[DD-r2SCAN] magnesium oxide [Fm-3m, #225], Na at the Mg position, ground-state configuration in each charge state (remark: not checked against measurements): transition level above valence band (0/-1) = 1.29 eV, pressure coefficient of the transition level's height above the valence band (0/-1) = -4 meV/GPa, pressure coefficient of the transition level's depth below the conduction band (0/-1) = 69 meV/GPa
[r2SCAN+rVV10 + spin-orbit coupling] adatom of H on free-standing puckered monolayer GeS (remark: one charge is never the lowest in HSE06 (negative U); such values missed their lab check): transition level above valence band (+1/0) = 1.24 eV, transition level below conduction band (+1/0) = 0.72 eV, transition level relative to the vacuum level (+1/0) = -4.10 eV, transition level above valence band (0/-1) = 1.02 eV, transition level below conduction band (0/-1) = 0.94 eV, transition level relative to the vacuum level (0/-1) = -4.32 eV
[r²SCAN] monoclinic hafnium oxide, interstitial Co, spin magnetic moments of 1 and 0 μB in charge states 0 and -1, respectively (remark: this method missed its lab check): transition level above valence band (0/-1) = 3.94 eV, transition level below conduction band (0/-1) = 0.64 eV
[r2SCAN with HSE06 band edges] α-tellurium dioxide [P41212, #92], interstitial Cu (remark: a lower state may be missing; less sure for a partly filled d or f shell; a charge may not be stable; the carriers may be the host's own; the host's gap may be too narrow): transition level above valence band (+3/+2) = 0.27 eV, transition level below conduction band (+3/+2) = 3.89 eV
[HSE] wurtzite aluminum nitride [P63mc, #186], vacant Al site, spin state with total moment 1 μB for defect charge -2 and 0 μB for defect charge -3, metastable form of the defect at charge -2: transition level above valence band (-2/-3) = 2.80 eV, transition level below conduction band (-2/-3) = 2.79 eV
[r²SCAN] wurtzite gallium nitride [P63mc, #186], Cu at the Ga position, ground-state configuration in each charge state (remark: not checked against measurements): transition level above valence band (+1/0) = 0.23 eV, pressure coefficient of the transition level's height above the valence band (+1/0) = -1 meV/GPa, pressure coefficient of the transition level's depth below the conduction band (+1/0) = 36 meV/GPa
[HSE] interstitial O in amorphous In-Ga-Zn oxide (In:Ga:Zn = 3:2:1), at a site where it rests at charge 0 as a peroxide ion, with O bonded to In at 2.13 Å, In at 2.27 Å, and O bonded to In at 2.23 Å, In at 2.25 Å, In at 2.34 Å (remark: a learned potential made the glass; not checked against measurements, and a related check on crystals missed; one site in one model): transition level above valence band (0/-2) = 1.47 eV
[DD-RSH-CAM] wurtzite CdSe [P63mc], Ta on Cd's site (remark: spin-orbit coupling matters here, and is left out; less sure for a partly filled d or f shell): transition level above valence band (+3/+2) = 0.80 eV, transition level below conduction band (+3/+2) = 1.30 eV, transition level above valence band (+2/+1) = 1.21 eV, transition level below conduction band (+2/+1) = 0.89 eV
[DD-RSH-CAM] beta-Si3N4 [P63/m], Ta on Si's site (remark: spin-orbit coupling matters here, and is left out; less sure for a partly filled d or f shell; this method missed its lab check): transition level above valence band (+1/0) = 3.66 eV, transition level below conduction band (+1/0) = 3.22 eV, transition level above valence band (0/-1) = 5.01 eV, transition level below conduction band (0/-1) = 1.87 eV, transition level above valence band (-1/-2) = 5.81 eV, transition level below conduction band (-1/-2) = 1.07 eV
[r2SCAN with HSE06 band edges] ordered Sc0.125Al0.875N [Cm, #8], Cr at the Sc position, chemically ordered alloy (remark: less sure for a partly filled d or f shell; the host's gap may be too narrow; this method missed its lab check): transition level above valence band (+2/+1) = 0.90 eV, transition level below conduction band (+2/+1) = 4.45 eV, transition level above valence band (+1/0) = 3.17 eV, transition level below conduction band (+1/0) = 2.18 eV, transition level above valence band (0/-1) = 4.13 eV, transition level below conduction band (0/-1) = 1.22 eV
[HSE] 3C-SiC [F-43m], B on C's site (remark: a lower state may be missing; not checked against measurements): transition level above valence band (+1/0) = 0.19 eV, transition level below conduction band (+1/0) = 2.03 eV, transition level above valence band (0/-1) = 0.68 eV, transition level below conduction band (0/-1) = 1.54 eV [measured: SiC (3C, F-43m): defect level above the valence band = 0.3 eV (for B, acceptor, shallow boron level), defect level above the valence band = 0.3 eV (for B, acceptor, shallow level)]
[r2SCAN with HSE06 band edges] carbon [Fd-3m, #227], Be substitutional (remark: an unsure finite-size correction; the host's gap may be too narrow): transition level above valence band (-1/-2) = 2.38 eV, transition level below conduction band (-1/-2) = 2.92 eV
[r2SCAN+rVV10] free-standing 2H-MoTe2 monolayer with Fe at the Mo site (remark: such values missed their lab check): transition level above valence band (0/-1) = 0.83 eV, transition level below conduction band (0/-1) = 0.34 eV, transition level relative to the vacuum level (0/-1) = -4.24 eV, transition level above valence band (-1/-2) = 1.76 eV, transition level below conduction band (-1/-2) = -0.58 eV, transition level relative to the vacuum level (-1/-2) = -3.32 eV
[G₀W₀@r2SCAN + r2SCAN+rVV10 relaxation energies] 2H-WSe2 [P63/mmc], Sr on W's site (remark: not converged with the cell's size; not checked against measurements): transition level above valence band (0/-1) = 0.27 eV
[dielectric-dependent range-separated hybrid r2SCAN] free-standing 2H-WS2 monolayer with Sb at the W site (remark: such values missed their lab check): transition level above valence band (-1/-2) = 3.02 eV, transition level below conduction band (-1/-2) = -0.09 eV, transition level relative to the vacuum level (-1/-2) = -3.42 eV
[HSE] ZrO2 [P42/nmc], C on Zr's site (remark: the host's gap may be too narrow): transition level above valence band (+4/+2) = 1.54 eV, transition level below conduction band (+4/+2) = 4.19 eV, transition level above valence band (+2/0) = 1.85 eV, transition level below conduction band (+2/0) = 3.88 eV, transition level above valence band (0/-4) = 4.53 eV, transition level below conduction band (0/-4) = 1.21 eV
[rev-vdW-DF2] isolated molybdenum adatom on an unsupported 2H-MoSe2 monolayer (remark: the same atoms are lower as another defect; such values missed their lab check): transition level above valence band (-1/-2) = 1.87 eV, transition level below conduction band (-1/-2) = -0.37 eV, transition level relative to the vacuum level (-1/-2) = -3.67 eV
[r²SCAN] diamond-cubic germanium, Au substitutional, spin magnetic moments of 0 and 1 μB in charge states -1 and -2, respectively (remark: the spin is unsure; one charge would lose its carrier to a band; this method missed its lab check): transition level above valence band (-1/-2) = 0.50 eV, transition level below conduction band (-1/-2) = -0.05 eV [measured: Ge (Fd-3m): defect level above the valence band = 0.59 eV (for Au, acceptor, second of three levels), defect level below the conduction band = 0.2 eV (for Au, second acceptor level)]
[r2SCAN with HSE06 band edges] B-tantalum pentoxide, Be at the Ta position (remark: the host's gap is unsure; the carriers probably lie mostly on the host's atoms): transition level above valence band (+3/+2) = 0.80 eV, transition level below conduction band (+3/+2) = 3.94 eV
[DD-RSH-CAM] trigonal yttrium oxyfluoride, interstitial As (remark: a lower state may be missing; the host's gap may be too wide; this method missed its lab check): transition level above valence band (+1/-1) = 4.88 eV, transition level below conduction band (+1/-1) = 3.65 eV
[DD-r2SCAN] IGZO [P2/m, #10], interstitial H paired with a vacant Ga site, cation-ordered structure, total magnetic moment 1 μB for q = +1 and 0 μB for q = 0 (remark: one charge is never the lowest (negative U)): transition level above valence band (+1/0) = 2.00 eV, transition level below conduction band (+1/0) = 2.09 eV
[r2SCAN+rVV10 with HSE06 band edges] As2Se3 [C2/m], Sn on As's site, on the 4i site with 6 Se neighbours at a mean 2.68 Å (remark: may be too deep; only probably shallow; this method missed its lab check): transition level above valence band (+1/0) = 0.96 eV, transition level below conduction band (+1/0) = 0.10 eV
[r²SCAN] interstitial O in amorphous In-Ga oxide (In:Ga = 3:1), at a site where it rests at charge 0 as a peroxide ion, with O bonded to Ga at 1.90 Å, In at 2.24 Å, In at 2.45 Å, and O bonded to In at 2.18 Å, In at 2.28 Å (remark: a learned potential made the glass; not checked against measurements, and a related check on crystals missed; one site in one model): transition level above valence band (0/-2) = 0.80 eV
[HSE] cuprous oxide [Pn-3m, #224], interstitial Si (remark: a lower state may be missing; spin-orbit coupling matters here, and is left out; this method missed its lab check): transition level above valence band (+1/0) = 0.65 eV, transition level below conduction band (+1/0) = 1.39 eV, transition level above valence band (0/-1) = 1.49 eV, transition level below conduction band (0/-1) = 0.54 eV